Calculated properties

hexagonal HfTa$_{2}$ZnC$_{2}$ (space group P6$_{3}$/mmc, No. 194) / DFT-r2SCAN / ρ$_{calc}$: 12.71 g/cc / signed distance to the hull of all other phases (positive above): 81 meV atom⁻¹ / cohesive energy: 7.14 eV per atom / total DOS at the Fermi energy: 0.36 per eV per atom
hexagonal CsHf$_{8}$Ta$_{8}$C$_{8}$P$_{4}$Se$_{8}$ (space group P-6m2, No. 187) / DFT-r2SCAN / mean atomic volume: 19.0 Å³/atom
triclinic CuMg$_{8}$Hg$_{2}$MoTe$_{12}$ (space group P1, No. 1) / r2SCAN+rVV10 / mean atomic volume: 32.6 Å³/atom
orthorhombic BeGeN$_{2}$ (space group Pmc2$_{1}$, No. 26) / DFT-r2SCAN / ΔE$_{f}$: -0.77 eV per atom
cubic Ir$_{2}$VAl (space group Fm-3m, No. 225) / DFT-r2SCAN / ΔE$_{f}$: -0.71 eV per atom
Cs2WO(O2)F4 (space group Cmc21) / derived from HSE06, and from the study of self-trapping (r2SCAN+rVV10, with the carrier's self-interaction removed), with any spin-orbit correction / calculated separation of the self-trapped hole level from the CBM (any SOC correction included in the gap): 1.90 eV
rhombohedral Sc$_{2}$Zr$_{10}$Ga$_{4}$C$_{7}$Br (space group R-3m, No. 166) / DFT-r2SCAN / mean atomic volume: 16.4 Å³/atom
tetragonal Cu$_{2}$BeSnS$_{4}$ (space group I-4, No. 82) / DFT-HSE06 / mean atomic volume: 18.6 Å³/atom
monoclinic Y$_{2}$MgNiO$_{6}$(100) slab (space group P2$_{1}$/c, No. 14), no spin / DFT-r2SCAN / surface energy per unit area: 1.68 J m-2
monoclinic ordered Ge$_{0.05}$Si$_{0.95}$C (space group Pm, No. 6) / DFT-HSE06 / calculated band gap in the presence of spin-orbit coupling: 3.11 eV
B2 TaMo / RPA on RPBE's orbitals, for r2SCAN's lowest face / surface formation energy calculated within the random-phase approximation (RPA): 3.20 J m-2
NiB (space group Cmcm), (111) surface, slab: large / DFT-r2SCAN / E$_{ads}$(H) from r2SCAN: -0.40 eV / E$_{ads}$(S) from r2SCAN: -1.36 eV / difference in adsorption energies (H minus S) at the r²SCAN level: 0.96 eV
orthorhombic Pd$_{5}$Pb$_{2}$Ge (space group Pbam, No. 55) / DFT-r2SCAN / bulk modulus B$_{0}$: 100 GPa
tetragonal ordered ZnSn$_{0.5}$Si$_{0.5}$P$_{2}$ (space group I-4, No. 82) / r2SCAN, without spin-orbit coupling, at 300 K / electron density-of-states effective mass: 0.47 mₑ / DOS effective mass m$_{d}$* for holes: 1.20 mₑ
orthorhombic Th$_{2}$Co$_{2}$In(010) slab (space group Cmmm, No. 65) / RPBE (remark: on the Th side of (010), next to Co and Th, at a higher saddle than the lowest, with the bond at 1.20 Å) / E$_{TS}$ for N$_{2}$ dissociation in RPBE: 0.25 eV
MgPd4 (space group P213), (110) surface / DFT-r2SCAN / vacuum work function: 4.60 eV